First-principles data

Au [Fm-3m], (111) slab, 14.1 Å thin film by WC+SOC -> DOS near EF (about ±0.2 eV) 0.308 states/eV per atom
MgCuAl2 [Cmcm], (001) surface, 7.0 Å film by rev-vdW-DF2 -> DOS near EF (about ±0.2 eV) 0.387 states/eV per atom
hcp Rh, (0001) slab, 8.8 Å thin film by DFT-PBE (remark: doubtful: the k-mesh, or the interpolation on it, may be too coarse) -> DOS near EF (about ±0.2 eV) 2.116 states/eV per atom
NiAs-type CrTe, (10-10) slab, 14.0 Å thin film by DFT-PBEsol -> DOS near EF (about ±0.2 eV) 0.620 states/eV per atom, degree of spin polarisation around EF 49.72 %, largest local spin magnetic moment μ_spin 3.554 μ_B
PtCu2 [I4/mmm], (001) slab, 9.8 Å thin film by DFT (LDA) -> DOS near EF (about ±0.2 eV) 0.415 states/eV per atom
CdSe [Fm-3m] by DFT-PBEsol (remark: doubtful) -> DOS near EF (about ±0.2 eV) 0.195 states/eV per atom
Ti2NO [R-3m], (11-20) slab, 9.0 Å thin film by DFT (LDA) -> DOS near EF (about ±0.2 eV) 0.702 states/eV per atom
3R-NbSe2, nanosheet, thickness of 3 layers by DFT-PBEsol -> DOS near EF (about ±0.2 eV) 0.843 states/eV per atom
HfZr2N3 [P-3m1], (10-10) slab, 11.1 Å thin film by vdW-DF-C09 -> DOS near EF (about ±0.2 eV) 0.383 states/eV per atom
Cu [Fm-3m] by DFT-PBE -> DOS near EF (about ±0.2 eV) 0.300 states/eV per atom, average electron speed at the Fermi level 10.88 10⁵ m/s
TiWO4 [I-4m2], (100) slab, 3.9 Å thin film by DFT-PBEsol -> DOS near EF (about ±0.2 eV) 0.477 states/eV per atom
WMoSi4 [Cmmm] by vdW-DF-cx -> DOS near EF (about ±0.2 eV) 0.079 states/eV per atom
rock-salt ZrC, (001) slab, 11.8 Å thin film by DFT-PBEsol -> DOS near EF (about ±0.2 eV) 0.170 states/eV per atom
TiAl2 [Cmmm] by DFT-r2SCAN -> DOS near EF (about ±0.2 eV) 0.406 states/eV per atom
B2 AlPt [Pm-3m] by DFT-PBE -> DOS near EF (about ±0.2 eV) 0.330 states/eV per atom
Pd2Ni3 [C2/m], (100) slab, 11.2 Å thin film by DFT-r2SCAN -> DOS near EF (about ±0.2 eV) 0.901 states/eV per atom, degree of spin polarisation around EF -69.22 %, largest local spin magnetic moment μ_spin 1.001 μ_B
3R-TaS2, nanosheet, thickness of 4 layers by rev-vdW-DF2 -> DOS near EF (about ±0.2 eV) 0.780 states/eV per atom
Au2CuSn3 [P-3m1], (10-10) surface, 11.1 Å film by DFT-PBE -> DOS near EF (about ±0.2 eV) 0.453 states/eV per atom
Cr, (001) slab, thickness ~10 Å, Mn replacing the outermost Cr atoms by DFT-PBEsol (remark: doubtful) -> DOS near EF (about ±0.2 eV) 0.636 states/eV per atom, degree of spin polarisation around EF 1.56 %, largest local spin magnetic moment μ_spin 3.165 μ_B
Hf5CN4 [I4/m] by DFT-PBE -> DOS near EF (about ±0.2 eV) 0.285 states/eV per atom
RuCoNi [P21/m], (010) slab, 5.1 Å thin film by vdW-DF -> DOS near EF (about ±0.2 eV) 1.627 states/eV per atom, degree of spin polarisation around EF -15.91 %, largest local spin magnetic moment μ_spin 1.595 μ_B
AlCu [R-3m] by r2SCAN+D3(BJ) -> DOS near EF (about ±0.2 eV) 0.294 states/eV per atom, average electron speed at the Fermi level 9.715 10⁵ m/s
TiNbRu2 [P4/mmm], (110) slab, 4.4 Å thin film by DFT-PBEsol -> DOS near EF (about ±0.2 eV) 0.883 states/eV per atom
SrLa [P-6m2] by DFT-PBE -> DOS near EF (about ±0.2 eV) 1.689 states/eV per atom, average electron speed at the Fermi level 2.314 10⁵ m/s
ThNi2P2 [P4/nmm], (100) surface, 4.1 Å film by DFT-PBEsol -> DOS near EF (about ±0.2 eV) 0.467 states/eV per atom
WC-type NbN, (11-20) slab, 5.9 Å thin film by DFT (LDA) -> DOS near EF (about ±0.2 eV) 0.652 states/eV per atom
Ni2GeSi [Pmn21], (100) slab, 10.1 Å thin film by DFT-PBEsol -> DOS near EF (about ±0.2 eV) 0.379 states/eV per atom
TaNbN2 [P-6m2] by DFT-PBEsol -> DOS near EF (about ±0.2 eV) 0.189 states/eV per atom, average electron speed at the Fermi level 4.584 10⁵ m/s, G_VRH 218.7 GPa, modulus of elasticity (Hill average) 543.9 GPa, elastic constant C11 646.4 GPa, elastic constant C12 234.4 GPa
rutile VO2 [P42/mnm], (100) surface, 4.6 Å film by DFT (LDA) -> DOS near EF (about ±0.2 eV) 0.427 states/eV per atom, degree of spin polarisation around EF 97.70 %, largest local spin magnetic moment μ_spin 1.139 μ_B
Ag [Fm-3m], (110) slab, 8.8 Å thin film by SCC-DFTB (tight binding) -> DOS near EF (about ±0.2 eV) 0.352 states/eV per atom
ScPdZnAl [F-43m], (110) surface, 11.3 Å film by DFT (LDA) -> DOS near EF (about ±0.2 eV) 0.536 states/eV per atom
FeB-type HfSi, (010) slab, 5.6 Å thin film by rev-vdW-DF2 -> DOS near EF (about ±0.2 eV) 0.359 states/eV per atom